Calculated properties

crystal	space group	system	method	remark	result	experiment
B1 ZnO	-	substitutional Rh on the Zn site (RhZn), 1 out of 16	WC	doubtful	calculated widest gap near the Fermi level 0.546 eV	undoped ZnO (hexagonal): band gap = 3.2 eV (300 K, direct)
In₃GaSe₄	No. 221	-	HISS	-	calculated band gap 0.00 eV	-
Sc₄STe₅	No. 2	substitutional Se on the Te site (SeTe) (site 1 of 3), 1 out of 15	OFR2	doubtful: it includes the strain energy of another functional's geometry	substitution energy -0.71 eV	-
KNa2BO3	Pmmn	Sr substituting for Na, 1 in 8	LDA	doubtful	net spin moment of the cell 0.004 μB; largest spin moment on one atom 0.001 μB	-
NaSrAs	F-43m	-	HSE06	-	calculated smallest direct gap 2.111 eV	-
Zr5RhZn4	P4/mmm	(110) surface, 7.0 Å film	HSE06	doubtful: it includes the strain energy of another functional's geometry	surface energy 1.79 J/m²	-
Au₄AgCu₂	No. 55	neutral antisite Cu on the Ag sublattice (CuAg), supercell size: 28 atoms, reference: pure elements	r2SCAN	-	defect formation energy 0.20 eV	-
YNb₂Fe₂	No. 139	neutral antisite Nb on the Fe sublattice (NbFe), periodic cell with 25 atoms	r2SCAN	-	mean outward shift of the defect site's first shell of neighbours 0.138 Å; largest shift of a host atom 0.325 Å	-
Sr₃Rh₂Cu	No. 167	neutral Rh vacancy defect (VRh), supercell size: 24 atoms, reference: pure elements	MACE-MPA-0 (machine-learned potential)	-	defect formation energy 0.57 eV	-
MnNi₅P	No. 123	neutral Mn vacancy defect (VMn), supercell size: 28 atoms, reference: pure elements	HSE06	doubtful: it includes the strain energy of another functional's geometry	defect formation energy 2.73 eV	-
(1 0 0) LaAg₅Zn₇ surface	No. 5	4.6 Å thick film	r2SCAN	-	surface energy 1.07 J/m²	-
La₃NPBi	No. 11	-	PBEsol	-	energy of formation -1.29 eV per atom	-
Ba₆IrO₂	No. 12	-	SOGGA	-	density of states within about 0.2 eV of the Fermi level 0.723 states/eV per atom	-
LiCl2	P-1	Mg substituting for Li, 1 in 8	HSE06	doubtful	calculated widest gap near the Fermi level 2.389 eV	-
(112̄0) CoNi₂Cu₅ surface	No. 160	6.2 Å thick film	r2SCAN+rVV10	-	work function 4.50 eV	-
IrCo	No. 62	-	PBEsol	-	density of states within about 0.2 eV of the Fermi level 1.286 states/eV per atom; spin polarisation near the Fermi level -0.45 %; largest spin moment on one atom 1.197 μB	-
SnGe14Si	P3m1	N substituting for Ge (site 13 of 14), 7.14% N	PBEsol	-	calculated gap between filled and empty levels 0.000 eV	-
YCo₂Ga₂	No. 67	substitutional Ti on the Y site (TiY), 1 out of 6	vdW-DF-cx	-	density of states within about 0.4 eV of the Fermi level 0.754 states/eV per atom	-
(112̄0) PbSn₂S₃ surface	No. 164	8.2 Å thick film	sX-LDA	-	calculated smallest direct gap 1.247 eV	-
In2CrAlO6	R3	-	r2SCAN+SOC	-	net moment 0.30 μB per atom	-
InAlB₂N₄	No. 6	neutral antisite Al on the In sublattice (AlIn), supercell size: 32 atoms, reference: pure elements	HSE06	doubtful: it includes the strain energy of another functional's geometry	defect formation energy -4.01 eV	-
Zr₂WCr₂Mo	No. 12	-	r2SCAN	-	energy of formation 0.04 eV per atom	-
Zr₂Pd₂Ag₂InAl	No. 115	neutral In vacancy defect (VIn), periodic cell with 32 atoms	HSE06	-	density of states within about 0.4 eV of the Fermi level 0.387 states/eV per atom	-
Mg₂GaPN₄	No. 31	substitutional As on the N site (AsN) (site 3 of 3), 1 out of 16	MACE-MPA-0 (machine-learned potential)	-	substitution energy 3.04 eV	-